Formula	Space group	System	Functional	Remark	Result
DyAlO3	Pnma	(001) surface, ending in 2 O over O	DFT-r2SCAN	4f levels left out	filled surface states above valence top 0.50 eV; empty surface states below conduction bottom 1.80 eV; tensile surface stress averaged over directions 2.7 N/m
Sr2CuGaO3S	#129	(101) surface plane, terminated by O over Ga	DFT-r2SCAN	-	filled surface states above valence top 0.43 eV; empty surface states below conduction bottom 0.63 eV; tensile surface stress averaged over directions 1.2 N/m
CaCrP2O7	#2	(101) surface plane, terminated by 2 O over Cr	r2SCAN+U	-	filled surface states above valence top 0.55 eV; empty surface states below conduction bottom 0.87 eV; tensile surface stress averaged over directions 1.7 N/m
Sr2CoN2	I4/mmm	(101) surface, ending in Sr over N	DFT-r2SCAN	-	filled surface states above valence top 0.16 eV; tensile surface stress averaged over directions 0.3 N/m
Ca4Nb2O9	P21/c	(10-3) surface, ending in O over CaNb2O4	DFT-r2SCAN	-	filled surface states above valence top 0.17 eV; tensile surface stress averaged over directions 0.1 N/m
CoB4O7	#63	(100) surface plane, terminated by O over B	r2SCAN+U	-	filled surface states above valence top 0.80 eV; tensile surface stress averaged over directions 2.7 N/m
BaGdAuSe3	#63	(010) surface plane, terminated by a half layer of Ba over 2 Se	r2SCAN+rVV10	-	filled surface states above valence top 0.17 eV; empty surface states below conduction bottom 0.19 eV; tensile surface stress averaged over directions -0.3 N/m
Na2Ta4O11	R-3c	(11-20) surface, ending in 2 O (out of TaO2) over half a plane of O, 2 Ta, 2 O, Ta (out of TaO2) and 2 O	DFT-r2SCAN	-	filled surface states above valence top 0.71 eV; tensile surface stress averaged over directions 4.8 N/m
CuCd2(PO4)2	#2	(011) surface plane, terminated by Cd over O	DFT-r2SCAN	-	filled surface states above valence top 0.25 eV; tensile surface stress averaged over directions -0.9 N/m
SrTa2O6	#12	(110) surface plane, terminated by O over O and Ta	DFT-r2SCAN	-	filled surface states above valence top 0.15 eV; tensile surface stress averaged over directions 1.2 N/m
LiZnPO4·H2O	#33	(010) surface plane, terminated by LiO2H over Zn	DFT-r2SCAN	-	filled surface states above valence top 0.51 eV; tensile surface stress averaged over directions 0.8 N/m
alpha-PbO2-type GeO2	-	(010) surface plane, terminated by 2 O over Ge	DFT-r2SCAN	-	filled surface states above valence top 0.21 eV; empty surface states below conduction bottom 0.28 eV; tensile surface stress averaged over directions 3.9 N/m